First-principles data

HSE predicts that stannite InZn2CuS4 (+2.4% uniaxial strain along [110], other dimensions held) has a nearest-neighbor distance averaged over all atoms of 2.377 Å, a shortest In–X distance (X in the first shell) of 2.478 Å and a distance from In to its farthest first-shell neighbor of 2.486 Å.

r²SCAN predicts that Zn2Pt4Y3Ca in C2, monoclinic (on the lattice of CaY3Pt4Cd2) has a nearest-neighbor distance averaged over all atoms of 2.788 Å and an average nearest-neighbor distance at the 4-coordinate Zn site of 2.732 Å.

r²SCAN predicts that GaSc2N3 in Immm, orthorhombic (+2.4% biaxial strain in the (001) plane, other dimensions held) has a nearest-neighbor distance averaged over all atoms of 2.205 Å, a shortest Ga–X distance (X in the first shell) of 2.191 Å and a distance from Ga to its farthest first-shell neighbor of 2.300 Å.

r²SCAN gives AlPd2Y in P63/mmc, hexagonal (+1.12% shear strain between [11-20] and [1-100]) a nearest-neighbor distance averaged over all atoms of 2.686 Å, a shortest Al–X distance (X in the first shell) of 2.596 Å and a distance from Al to its farthest first-shell neighbor of 2.623 Å.

GGA-PBEsol predicts that Li7O2I3 in I4/mmm, tetragonal (on the lattice of Li7O2Br3) has a nearest-neighbor distance averaged over all atoms of 2.118 Å and a first-shell ⟨d⟩ at the I site of 2.808 Å.

r²SCAN predicts that La2PSe in P4/mmm, tetragonal (on the lattice of La2AsSe) has a nearest-neighbor distance averaged over all atoms of 3.069 Å and an average nearest-neighbor distance at the 6-coordinate P site of 3.074 Å.

HSE06+D3 predicts that ZrHf2SSe5 in Cm, monoclinic (+2% biaxial strain in the (001) plane, other dimensions held) has a nearest-neighbor distance averaged over all atoms of 2.619 Å, a shortest Hf–X distance (X in the first shell) of 2.543 Å and a distance from Hf to its farthest first-shell neighbor of 2.684 Å.

rVV10 predicts that Ge3S2SeTe3 in R3, rhombohedral (on the lattice of Hf3S2SeTe3) has a nearest-neighbor distance averaged over all atoms of 2.585 Å and an average nearest-neighbor distance at the 6-coordinate Ge site of 2.911 Å.

r²SCAN predicts that α-AuTi (+3.38% shear strain between [110] and [001]) has a nearest-neighbor distance averaged over all atoms of 2.682 Å, a shortest Ti–X distance (X in the first shell) of 2.682 Å and a distance from Ti to its farthest first-shell neighbor of 3.326 Å.

r²SCAN gives Al3Ga2P2As3 in R3m, rhombohedral (on the lattice of In2Al3P2As3) a nearest-neighbor distance averaged over all atoms of 2.475 Å and an average nearest-neighbor distance at the 4-coordinate Ga site of 2.494 Å.

r2SCAN+rVV10 gives Mo2SSeTe2 in Pm (on the lattice of Ti2SSeTe2) a nearest-neighbor distance averaged over all atoms of 2.571 Å and an average nearest-neighbor distance at the 6-coordinate Mo site of 2.666 Å.

r²SCAN predicts that CdNiYSi2 in I-4m2, tetragonal (on the lattice of YNiZnSi2) has a nearest-neighbor distance averaged over all atoms of 2.460 Å and an average nearest-neighbor distance at the 4-coordinate Cd site of 2.418 Å.

r²SCAN gives In2ZnTi in P4/mmm, tetragonal (on the lattice of ScZnIn2) a nearest-neighbor distance averaged over all atoms of 3.052 Å and an average nearest-neighbor distance at the 12-coordinate Ti site of 3.060 Å.

r²SCAN predicts that AuCaSi3 in I4mm, tetragonal (on the lattice of CaCuSi3) has a nearest-neighbor distance averaged over all atoms of 2.530 Å and an average nearest-neighbor distance at the 5-coordinate Au site of 2.429 Å.

r²SCAN gives LaLu3O6 in Pmn21 (+2% biaxial strain in the (100) plane, other dimensions held) a nearest-neighbor distance averaged over all atoms of 2.276 Å, a shortest O–X distance (X in the first shell) of 2.173 Å and a distance from O to its farthest first-shell neighbor of 3.005 Å.

r²SCAN gives Mo5Ti2Nb in I4/mmm, tetragonal (on the lattice of NbW2Mo5) a nearest-neighbor distance averaged over all atoms of 2.746 Å and an average nearest-neighbor distance at the 8-coordinate Ti site of 2.746 Å.

r²SCAN gives ZrHf3N2S2 in P3m1, trigonal (on the lattice of Hf3ZrC2S2) a nearest-neighbor distance averaged over all atoms of 2.372 Å and an average nearest-neighbor distance at the 6-coordinate N site of 2.281 Å.

r²SCAN gives Lu3Sb2S in P-3m1, trigonal (on the lattice of Sc3Sb2S) a nearest-neighbor distance averaged over all atoms of 2.801 Å and an average nearest-neighbor distance at the 6-coordinate Lu site of 2.834 Å.

HSE predicts that InAuI4 in I-4, tetragonal (on the lattice of AgInI4) has a nearest-neighbor distance averaged over all atoms of 2.758 Å and an average nearest-neighbor distance at the 4-coordinate Au site of 2.808 Å.

r²SCAN predicts that Ga3Cd3As3SeS2 in Cm, monoclinic (on the lattice of Cd3Ga3Sb3SeS2) has a nearest-neighbor distance averaged over all atoms of 2.529 Å and an average nearest-neighbor distance at the 4-coordinate As site of 2.622 Å.

r²SCAN gives AuKRbAs in P21/m, monoclinic (-2.25% biaxial strain in the (010) plane, other dimensions held) a nearest-neighbor distance averaged over all atoms of 2.933 Å, a shortest Rb–X distance (X in the first shell) of 3.428 Å and a distance from Rb to its farthest first-shell neighbor of 4.198 Å.

HSE gives TaRb2SI5 in I4mm, tetragonal (on the lattice of Rb2TaSBr5) a nearest-neighbor distance averaged over all atoms of 2.864 Å and a first-shell ⟨d⟩ at the I site of 2.789 Å.

r²SCAN predicts that ZnTeO4 in P2/c, monoclinic (on the lattice of ZnWO4) has a nearest-neighbor distance averaged over all atoms of 1.912 Å and an average nearest-neighbor distance at the 6-coordinate Te site of 1.948 Å.

r²SCAN gives NbHfC in P3m1 (on the lattice of NbWC) a nearest-neighbor distance averaged over all atoms of 2.163 Å and an average nearest-neighbor distance at the 3-coordinate Hf site of 2.201 Å.